formula & symmetry & system & functional & remark & κ$_{L}$ ∥ a (within one 100 nm grain) [W m-1 K-1] & b-axis lattice thermal conductivity of a single 100 nm grain [W m-1 K-1] & intragrain lattice thermal conductivity along c for a grain size of 100 nm [W m-1 K-1] \\
\hline
SrMg2Ga2N4 & Cm & at 600 K & r2SCAN meta-GGA & - & 2.5 & 5.0 & 2.3 \\
BiRhTiO6 & P312 & at 600 K & r2SCAN meta-GGA & metallic, and in good metals electrons carry most of the heat; the lattice part leaves out scattering by electrons, so may be too high & 2.2 & 2.2 & 2.1 \\
orthorhombic Ba$_{2}$BiInSe$_{5}$ & Cmc2$_{1}$, no. 36 & evaluated at temperature T = 300 K & r2SCAN+rVV10 & - & 1.7 & 0.53 & 0.66 \\
LiFeSi2O6 & P21/c & at 300 K & r2SCAN+U & - & 2.8 & 3.1 & 5.7 \\
tetragonal BaCu$_{2}$O$_{8}$V$_{2}$ & I$\bar{4}$2d, no. 122 & evaluated at temperature T = 300 K & r2SCAN meta-GGA & - & 1.1 & 1.1 & 2.2 \\
monoclinic HfO$_{6}$Si$_{2}$ & C2/c, no. 15 & evaluated at temperature T = 600 K & r2SCAN meta-GGA & - & 3.2 & 3.2 & 5.7 \\
monoclinic O$_{4}$TaV & C2/m, no. 12 & evaluated at temperature T = 600 K & r2SCAN+U & - & 3.7 & 7.2 & 3.6 \\
rhombohedral AuGaO$_{2}$ & R$\bar{3}$m, no. 166 & evaluated at temperature T = 300 K & r2SCAN meta-GGA & - & 13 & 13 & 12 \\